Relaxed structures from a DFT study of Al on Hf's site next to La on Hf's site in HfO2 (Pca21)

They can include metastable forms and reference structures, such as a clean host or a free molecule. Learned potentials proposed many of the starting structures, and made any amorphous part.

A periodic cell (AlHf46LaO96, charge -2), relaxed in HSE06:
144
Lattice="-5.245 -10.0681 5.0615 -5.245 5.0341 -10.1229 5.245 -5.0341 -10.1229" pbc="T T T"
Hf -0.165 -1.126 -17.77
O -1.321 -4.752 -16.502
O -1.392 0.209 -16.489
O -0.683 -2.128 -15.885
La -2.603 -6.38 -15.174
Hf 0.142 -3.87 -15.183
Hf -2.434 -1.161 -15.188
Al -5.093 -8.671 -14.878
O -3.826 -0.172 -13.922
O -1.21 0.192 -13.929
O -3.965 -5.095 -13.819
O -1.186 -4.804 -13.837
O -4.486 -7.798 -13.385
O 0.708 -2.856 -13.368
O -4.539 -2.789 -13.363
O -1.926 -2.153 -13.365
O -1.867 -7.252 -13.089
Hf 2.454 -3.891 -12.657
Hf -0.168 -1.183 -12.661
Hf -2.802 -8.943 -12.623
Hf -0.166 -6.21 -12.615
Hf -5.431 -6.141 -12.632
Hf -2.787 -3.84 -12.629
Hf -2.8 1.184 -12.633
O 3.792 -4.941 -11.481
O -4.029 -10.266 -11.398
O -1.406 -9.877 -11.361
O 1.202 -5.206 -11.377
O -4.04 -0.215 -11.387
O -1.406 0.172 -11.403
O -4.025 -5.23 -11.34
O -1.417 -4.836 -11.345
O -3.319 -7.933 -10.783
O -5.932 -7.194 -10.829
O -3.328 -2.86 -10.825
O 1.914 -2.874 -10.838
O -5.956 -2.172 -10.803
O -0.71 -2.17 -10.84
O -0.654 -7.164 -10.719
O -3.268 2.047 -10.735
Hf -2.453 -11.261 -10.104
Hf -5.073 -8.888 -10.109
Hf 0.187 -8.892 -10.086
Hf -2.445 -6.227 -10.108
Hf 2.82 -6.175 -10.147
Hf -5.071 -3.858 -10.091
Hf 0.163 -3.857 -10.12
Hf -2.461 -1.162 -10.123
Hf -5.074 1.161 -10.109
O -3.833 -10.257 -8.863
O 1.426 -5.207 -8.863
O -6.463 -4.875 -8.865
O 4.079 -4.706 -8.948
O -6.474 0.176 -8.872
O -1.234 0.199 -8.874
O -1.203 -9.892 -8.828
O -3.83 -5.233 -8.835
O -1.21 -4.84 -8.839
O -3.85 -0.204 -8.846
O -1.933 -12.24 -8.282
O -4.548 -7.911 -8.286
O 0.729 -7.872 -8.306
O -7.161 -7.221 -8.328
O -1.923 -7.203 -8.271
O 3.334 -7.14 -8.305
O -4.524 -2.871 -8.312
O 0.71 -2.856 -8.316
O -1.913 -2.171 -8.317
O -4.559 2.172 -8.293
O -7.204 -2.188 -8.22
Hf -2.794 -8.905 -7.576
Hf 2.466 -8.868 -7.571
Hf -5.421 -6.205 -7.585
Hf -0.158 -6.196 -7.597
Hf -8.136 -3.964 -7.562
Hf -2.779 -3.862 -7.585
Hf 2.464 -3.846 -7.608
Hf -5.425 -1.18 -7.576
Hf -0.174 -1.166 -7.608
Hf -2.81 1.182 -7.591
Hf -0.196 -11.287 -7.546
O -9.062 -5.619 -6.525
O 1.09 -10.125 -6.388
O -1.398 0.191 -6.357
O -4.05 -10.258 -6.337
O -1.461 -9.921 -6.305
O -3.996 -5.255 -6.323
O 1.228 -5.216 -6.334
O -6.596 -4.832 -6.326
O -1.384 -4.838 -6.323
O -4.002 -0.208 -6.32
O -3.324 -7.91 -5.757
O 1.928 -7.881 -5.756
O -5.96 -7.209 -5.787
O -0.711 -7.19 -5.791
O -8.863 -3.267 -5.8
O -3.269 -2.906 -5.768
O 1.928 -2.869 -5.778
O -5.825 -2.237 -5.826
O -0.679 -2.158 -5.79
O -3.321 2.155 -5.761
O -0.689 -12.28 -5.653
Hf -5.088 -8.899 -5.076
Hf -7.729 -6.195 -5.082
Hf -2.447 -6.203 -5.061
Hf -5.043 -3.891 -5.063
Hf 0.18 -3.853 -5.051
Hf -2.449 -1.177 -5.069
Hf -2.452 -11.275 -5.042
Hf 0.138 -8.854 -5.031
O -9.152 -5.177 -3.852
O -3.868 -10.259 -3.816
O -1.269 -9.838 -3.791
O -3.836 -5.243 -3.781
O -1.216 -4.851 -3.8
O -6.48 -4.839 -3.792
O -3.837 -0.206 -3.795
O -1.229 0.196 -3.842
O -1.916 -2.204 -3.285
O -1.931 -12.187 -3.186
O -4.567 -7.9 -3.249
O -7.19 -7.179 -3.2
O -1.927 -7.201 -3.25
O -4.534 -2.871 -3.243
O 0.698 -2.888 -3.232
Hf -2.815 -8.891 -2.548
Hf -5.43 -6.205 -2.519
Hf -0.188 -6.19 -2.513
Hf -2.799 -3.856 -2.519
Hf -0.185 -1.171 -2.52
O -4.021 -10.26 -1.306
O -1.41 -9.856 -1.263
O -1.43 -4.861 -1.258
O -4.041 -5.221 -1.249
O -3.334 -7.894 -0.739
O -5.956 -7.197 -0.711
O -3.319 -2.846 -0.726
O -0.7 -2.204 -0.71
Hf -2.445 -11.245 -0.01
Hf -5.08 -8.904 -0.031
Hf -2.469 -6.225 0.04
O -3.873 -10.249 1.179
O -3.827 -5.213 1.28
O -4.556 -7.891 1.764

A periodic cell (AlHf46LaO96, charge -2), relaxed in DD-r2SCAN (21.2% exact exchange):
144
Lattice="-5.2256 -10.0338 5.043 -5.2256 5.0169 -10.086 5.2256 -5.0169 -10.086" pbc="T T T"
Hf -0.164 -1.122 -17.702
O -1.31 -4.728 -16.443
O -1.38 0.215 -16.426
O -3.299 -2.841 -15.809
O -0.674 -2.113 -15.813
La -2.6 -6.368 -15.124
Hf 0.142 -3.858 -15.126
Hf -2.427 -1.154 -15.131
Al -5.086 -8.648 -14.829
O -3.82 -0.176 -13.871
O -1.215 0.199 -13.876
O -3.957 -5.08 -13.773
O -1.188 -4.782 -13.789
O -4.475 -7.78 -13.334
O 0.702 -2.853 -13.304
O -4.528 -2.785 -13.3
O -1.924 -2.137 -13.302
O -1.87 -7.214 -13.019
Hf -2.794 -8.912 -12.578
Hf -0.163 -6.183 -12.57
Hf -5.41 -6.12 -12.589
Hf 2.451 -3.876 -12.609
Hf -2.776 -3.829 -12.586
Hf -0.166 -1.175 -12.613
Hf -2.789 1.18 -12.586
O -4.007 -10.234 -11.357
O 3.8 -4.905 -11.43
O -1.392 0.179 -11.361
O -1.392 -9.833 -11.322
O -4.001 -5.217 -11.304
O 1.211 -5.193 -11.338
O -1.401 -4.81 -11.306
O -4.017 -0.217 -11.346
O -5.904 -7.161 -10.78
O -3.309 -2.857 -10.773
O 1.915 -2.869 -10.785
O -0.7 -2.152 -10.786
O -3.302 -7.913 -10.73
O -0.643 -7.127 -10.667
O -5.929 -2.154 -10.749
O -3.248 2.034 -10.679
Hf -2.445 -11.217 -10.069
Hf -5.057 -8.858 -10.071
Hf 0.186 -8.859 -10.051
Hf -2.437 -6.202 -10.075
Hf 2.813 -6.148 -10.109
Hf -5.053 -3.846 -10.056
Hf 0.164 -3.845 -10.083
Hf -2.452 -1.155 -10.086
Hf -5.056 1.156 -10.072
O 4.053 -4.684 -8.91
O -3.827 -10.226 -8.831
O -1.207 -9.849 -8.798
O -3.825 -5.22 -8.807
O 1.413 -5.193 -8.832
O -6.45 -4.85 -8.835
O -1.214 -4.816 -8.809
O -3.844 -0.209 -8.814
O -6.459 0.182 -8.839
O -1.237 0.206 -8.841
O 0.719 -7.85 -8.265
O -7.139 -7.19 -8.29
O 3.315 -7.107 -8.263
O -4.515 -2.868 -8.27
O 0.7 -2.852 -8.272
O -1.914 -2.153 -8.272
O -1.932 -12.187 -8.242
O -4.538 -7.889 -8.242
O -1.923 -7.168 -8.23
O -7.185 -2.171 -8.17
O -4.55 2.158 -8.249
Hf -5.402 -6.18 -7.559
Hf -0.157 -6.171 -7.572
Hf -2.769 -3.85 -7.559
Hf 2.455 -3.834 -7.579
Hf -0.173 -1.159 -7.58
Hf -2.799 1.178 -7.565
Hf -0.194 -11.242 -7.524
Hf -2.784 -8.873 -7.55
Hf 2.457 -8.838 -7.543
Hf -8.106 -3.954 -7.538
Hf -5.403 -1.172 -7.548
O -9.015 -5.614 -6.509
O 1.088 -10.088 -6.369
O -4.026 -10.227 -6.314
O -1.448 -9.878 -6.283
O -3.974 -5.241 -6.303
O 1.231 -5.203 -6.312
O -6.564 -4.806 -6.305
O -1.371 -4.813 -6.302
O -3.979 -0.21 -6.299
O -1.385 0.198 -6.334
O -5.931 -7.174 -5.753
O -0.702 -7.155 -5.759
O -8.833 -3.277 -5.772
O -5.787 -2.215 -5.788
O -0.67 -2.14 -5.754
O -3.305 -7.887 -5.723
O -3.248 -2.903 -5.734
O 1.927 -2.865 -5.745
O -3.303 2.144 -5.729
O -0.678 -12.227 -5.623
Hf -5.07 -8.868 -5.057
Hf -7.7 -6.171 -5.06
Hf -2.441 -1.17 -5.05
Hf -2.443 -11.23 -5.025
Hf 0.135 -8.823 -5.015
Hf -2.438 -6.178 -5.043
Hf -5.023 -3.879 -5.044
Hf 0.178 -3.84 -5.033
O -3.861 -10.227 -3.803
O -1.271 -9.799 -3.779
O -9.129 -5.167 -3.84
O -3.829 -5.228 -3.768
O -6.464 -4.812 -3.78
O -1.22 -4.826 -3.787
O -3.829 -0.207 -3.782
O -1.233 0.204 -3.828
O -1.916 -2.185 -3.258
O -1.932 -12.137 -3.163
O -4.556 -7.878 -3.224
O -1.925 -7.167 -3.227
O -7.169 -7.143 -3.173
O -4.524 -2.867 -3.218
O 0.689 -2.885 -3.207
Hf -2.804 -8.86 -2.538
Hf -5.409 -6.178 -2.509
Hf -0.185 -6.164 -2.504
Hf -2.787 -3.843 -2.509
Hf -0.182 -1.163 -2.512
O -3.997 -10.229 -1.303
O -1.396 -9.815 -1.26
O -1.416 -4.837 -1.254
O -4.016 -5.207 -1.245
O -3.315 -7.873 -0.725
O -5.927 -7.161 -0.696
O -3.298 -2.841 -0.71
O -0.691 -2.186 -0.696
Hf -2.437 -11.203 -0.012
Hf -5.063 -8.873 -0.032
Hf -2.461 -6.2 0.04
O -3.869 -10.221 1.173
O -3.823 -5.201 1.274
O -4.545 -7.869 1.765

A periodic cell (AlHf46LaO96, charge -2), relaxed in r2SCAN:
144
Lattice="-5.2462 -10.0603 5.0588 -5.2462 5.0301 -10.1176 5.2462 -5.0301 -10.1176" pbc="T T T"
Hf -0.167 -1.125 -17.761
O -1.317 -4.736 -16.493
O -1.389 0.217 -16.477
O -3.31 -2.849 -15.856
O -0.674 -2.118 -15.86
La -2.607 -6.382 -15.171
Hf 0.143 -3.868 -15.176
Hf -2.435 -1.157 -15.182
Al -5.103 -8.672 -14.874
O -3.831 -0.178 -13.913
O -1.215 0.201 -13.918
O -3.968 -5.094 -13.813
O -1.189 -4.794 -13.831
O -4.493 -7.798 -13.374
O 0.702 -2.86 -13.344
O -4.548 -2.791 -13.34
O -1.933 -2.144 -13.344
O -1.877 -7.235 -13.058
Hf 2.459 -3.887 -12.651
Hf -0.167 -1.178 -12.656
Hf -2.805 -8.938 -12.618
Hf -0.164 -6.2 -12.61
Hf -5.432 -6.134 -12.629
Hf -2.787 -3.838 -12.626
Hf -2.801 1.184 -12.628
O 3.811 -4.918 -11.463
O -4.026 -10.263 -11.394
O -1.401 -9.857 -11.354
O 1.211 -5.209 -11.371
O -4.037 -0.22 -11.379
O -1.402 0.181 -11.396
O -4.021 -5.233 -11.336
O -1.411 -4.822 -11.34
O -3.314 -7.933 -10.763
O -5.926 -7.181 -10.814
O -3.319 -2.864 -10.806
O 1.924 -2.877 -10.818
O -5.95 -2.161 -10.783
O -0.701 -2.159 -10.819
O -0.644 -7.148 -10.699
O -3.26 2.04 -10.713
Hf -2.453 -11.247 -10.103
Hf -5.076 -8.882 -10.105
Hf 0.188 -8.884 -10.083
Hf -2.445 -6.219 -10.107
Hf 2.822 -6.167 -10.142
Hf -5.072 -3.855 -10.089
Hf 0.165 -3.854 -10.117
Hf -2.461 -1.157 -10.12
Hf -5.075 1.16 -10.106
O -3.838 -10.255 -8.858
O 1.422 -5.209 -8.858
O -6.469 -4.862 -8.861
O 4.071 -4.697 -8.937
O -6.48 0.184 -8.866
O -1.238 0.209 -8.867
O -1.206 -9.874 -8.822
O -3.834 -5.236 -8.831
O -1.215 -4.826 -8.835
O -3.854 -0.211 -8.84
O -1.941 -12.221 -8.268
O -4.557 -7.91 -8.268
O 0.721 -7.87 -8.29
O -7.17 -7.208 -8.314
O -1.931 -7.188 -8.255
O 3.327 -7.128 -8.288
O -4.534 -2.875 -8.296
O 0.702 -2.859 -8.298
O -1.923 -2.159 -8.298
O -4.568 2.164 -8.274
O -7.213 -2.178 -8.196
Hf -2.795 -8.897 -7.576
Hf 2.467 -8.862 -7.569
Hf -5.423 -6.196 -7.585
Hf -0.158 -6.187 -7.598
Hf -8.14 -3.962 -7.564
Hf -2.78 -3.859 -7.584
Hf 2.464 -3.844 -7.605
Hf -5.425 -1.175 -7.576
Hf -0.174 -1.161 -7.607
Hf -2.811 1.181 -7.591
Hf -0.195 -11.274 -7.547
O -9.056 -5.63 -6.526
O 1.088 -10.115 -6.387
O -1.395 0.2 -6.352
O -4.046 -10.256 -6.332
O -1.459 -9.901 -6.3
O -3.993 -5.257 -6.32
O 1.232 -5.218 -6.329
O -6.594 -4.817 -6.323
O -1.38 -4.824 -6.319
O -3.998 -0.212 -6.317
O -5.953 -7.194 -5.771
O -0.703 -7.174 -5.776
O -8.867 -3.282 -5.794
O -3.261 -2.909 -5.753
O 1.936 -2.872 -5.762
O -5.811 -2.222 -5.809
O -0.671 -2.146 -5.772
O -3.317 -7.907 -5.741
O -3.314 2.15 -5.746
O -0.681 -12.26 -5.642
Hf -5.089 -8.892 -5.076
Hf -7.729 -6.187 -5.08
Hf -2.447 -6.194 -5.061
Hf -5.043 -3.889 -5.063
Hf 0.18 -3.85 -5.051
Hf -2.45 -1.173 -5.069
Hf -2.452 -11.261 -5.043
Hf 0.136 -8.846 -5.032
O -9.165 -5.179 -3.856
O -3.872 -10.256 -3.813
O -1.272 -9.822 -3.788
O -3.841 -5.244 -3.778
O -6.488 -4.823 -3.79
O -1.221 -4.837 -3.798
O -3.839 -0.21 -3.792
O -1.233 0.207 -3.838
O -1.925 -2.191 -3.267
O -1.939 -12.171 -3.174
O -4.576 -7.898 -3.234
O -7.2 -7.162 -3.183
O -1.935 -7.186 -3.235
O -4.544 -2.874 -3.228
O 0.69 -2.892 -3.217
Hf -2.816 -8.883 -2.549
Hf -5.431 -6.195 -2.52
Hf -0.187 -6.179 -2.514
Hf -2.799 -3.853 -2.52
Hf -0.184 -1.165 -2.522
O -4.017 -10.258 -1.305
O -1.406 -9.839 -1.262
O -1.426 -4.847 -1.256
O -4.037 -5.224 -1.247
O -3.326 -7.894 -0.726
O -5.949 -7.182 -0.699
O -3.31 -2.848 -0.712
O -0.692 -2.192 -0.696
Hf -2.445 -11.232 -0.014
Hf -5.082 -8.897 -0.036
Hf -2.47 -6.216 0.037
O -3.88 -10.249 1.178
O -3.832 -5.216 1.28
O -4.565 -7.89 1.771
